First-principles data

At the rev-vdW-DF2//r2SCAN+rVV10 level, RuO4 adsorbed on a full inhibitor layer of diethyl sulfide (bound by Et2S → C4H9S* + ½ H2; 2.7 per nm²), less one molecule per cell, on clean (111) facet of Cu (1.48 nm² periodic slab model) (remark: not checked against measurements) shows a molecular adsorption energy (negative if bound) of -2.95 eV. According to ωB97M-V//r2SCAN+rVV10, H2O adsorbed on a full inhibitor layer of 3-hexyne (bound by hexyne + H* → C6H11*; 2.7 per nm²) on a-TiO2 with a surface OH coverage of 4.1 per nm² (1.46 nm² periodic slab model) (remark: r2SCAN+rVV10 missed its lab check on layers' densities and losses; one patch of a glass that a learned potential made) has a molecular adsorption energy (negative if bound) of -0.84 eV. According to optB88-vdW//r2SCAN+rVV10, RuO4 adsorbed on a full inhibitor layer of butylamine (bound by BuNH2 → C4H10N* + ½ H2; 5.6 per nm²), less one molecule per cell, on bare TiN(100) (1.78 nm² cell) (remark: not checked against measurements; the adsorbed precursor has a lower state, perhaps behind a barrier) has a molecular adsorption energy (negative if bound) of -3.01 eV. According to optB88-vdW//r2SCAN+rVV10, MoCl5 adsorbed on a full inhibitor layer of bis(dimethylamino)dimethylsilane (bound by SiMe2(NMe2)2 + H* → SiC4H12N* + C2H7N; 1.8 per nm²) on amorphous Al2O3 with 7.2 OH per nm² (1.11 nm² cell) (remark: not checked against measurements; it binds more strongly between the inhibitors; one patch of a glass that a learned potential made; the slab has a lower form) has a molecular adsorption energy (negative if bound) of -0.84 eV. At the HSE06-D3(BJ)//r2SCAN+rVV10 level, HfCl4 adsorbed on a full inhibitor layer of acetic acid (bound by AcOH + OH* → C2H3O2* + H2O; 6.7 per nm²) on a-HfO2 with a surface OH coverage of 6.7 per nm² (1.19 nm² periodic slab model) (remark: not checked against measurements; one patch of a glass that a learned potential made) shows a molecular adsorption energy (negative if bound) of -1.67 eV. At the ωB97M-V//r2SCAN+rVV10 level, H2O adsorbed on a full inhibitor layer of bis(dimethylamino)dimethylsilane (bound by SiMe2(NMe2)2 + H* → SiC4H12N* + C2H7N; 2.3 per nm²) on hydroxylated m-ZrO2(-111) with 4.5 × 10¹⁴ bridging OH/cm² (1.33 nm² periodic slab model) (remark: r2SCAN+rVV10 missed its lab check on layers' densities and losses) shows a molecular adsorption energy (negative if bound) of -1.06 eV. At the rev-vdW-DF2//r2SCAN+rVV10 level, trimethoxy(propyl)silane adsorbed on a-SiO2 with a surface OH coverage of 4.1 per nm² (1.45 nm² periodic slab model) (remark: not checked against measurements; one patch of a glass that a learned potential made; the slab has a lower form) shows a molecular adsorption energy (negative if bound) of -1.36 eV. According to rev-vdW-DF2//r2SCAN+rVV10, H2 adsorbed on a full inhibitor layer of butanethiol (bound by BuSH + OH* → C4H9S* + H2O; 3.1 per nm²) on a-Ta2O5 with a surface OH coverage of 4.7 per nm² (1.27 nm² periodic slab model) (remark: r2SCAN+rVV10 missed its lab check on layers' densities and losses; one patch of a glass that a learned potential made; the slab has a lower form) has a molecular adsorption energy (negative if bound) of -0.04 eV. According to r2SCAN+rVV10, bis(ethylcyclopentadienyl)ruthenium adsorbed on a full inhibitor layer of acetylacetone (enol) (bound by Hacac → C5H7O2* + ½ H2; 2.7 per nm²) on clean (110) facet of W (1.48 nm² periodic slab model) (remark: not checked against measurements) has a molecular adsorption energy (negative if bound) of -0.79 eV. At the optB88-vdW//r2SCAN+rVV10 level, bis(cyclopentadienyl)ruthenium adsorbed on AlN(0001), with NH2 on three in four of the top Al atoms and NH3 on the rest (1.00 nm² cell) (remark: not checked against measurements; the polar slab has an unscreened field) shows a molecular adsorption energy (negative if bound) of -0.65 eV. According to r2SCAN+rVV10, ethanol adsorbed on bare C54-TiSi2(001) (1.57 nm² cell) (remark: not checked against measurements; the slab has a lower form) has a molecular adsorption energy (negative if bound) of -1.24 eV. According to r2SCAN+rVV10, dicarbonyl(methylcyclopentadienyl)(nitrosyl)molybdenum adsorbed on a full inhibitor layer of acetylacetone (enol) (bound by Hacac → C5H7O2* + ½ H2; 3.3 per nm²), less one molecule per cell, on clean (110) facet of Mo (1.54 nm² periodic slab model) (remark: not checked against measurements) has a molecular adsorption energy (negative if bound) of -0.93 eV. According to ωB97M-V//r2SCAN+rVV10, bis(ethylcyclopentadienyl)ruthenium adsorbed on amorphous Si3N4 film surface with NH2 and NH site densities of 4.3 and 4.3 nm⁻², respectively (1.16 nm² periodic slab model) (remark: not checked against measurements; crowded by its periodic images; one patch of a glass that a learned potential made; the slab has a lower form) has a molecular adsorption energy (negative if bound) of -1.04 eV. According to HSE06-D3(BJ)//r2SCAN+rVV10, BCl3 adsorbed on Si(100)-(2×1), with one H on each dimer atom (1.18 nm² cell) (remark: not checked against measurements) has a molecular adsorption energy (negative if bound) of -0.36 eV. At the optB88-vdW//r2SCAN+rVV10 level, tricarbonyl(trimethylenemethane)ruthenium adsorbed on a full inhibitor layer of acetylacetone (enol) (bound by Hacac → C5H7O2* + ½ H2; 2.5 per nm²) on clean (0001) facet of Ru (1.57 nm² periodic slab model) (remark: not checked against measurements) shows a molecular adsorption energy (negative if bound) of -0.69 eV. At the optB88-vdW//r2SCAN+rVV10 level, (cyclopentadienyl)tris(dimethylamido)hafnium adsorbed on native oxide of molybdenum, modeled as amorphous MoO3 with 4.1 OH per nm² (1.46 nm² periodic slab model) (remark: not checked against measurements; an electron probably moves on adsorption; its electronic state is in doubt; one patch of a glass that a learned potential made) shows a molecular adsorption energy (negative if bound) of -1.40 eV. According to optB88-vdW//r2SCAN+rVV10, HfCl4 adsorbed on Cu2O(100) with 5.6 bridging OH/nm² (model of native copper oxide) (1.43 nm² periodic slab model) (remark: not checked against measurements) has a molecular adsorption energy (negative if bound) of -1.54 eV.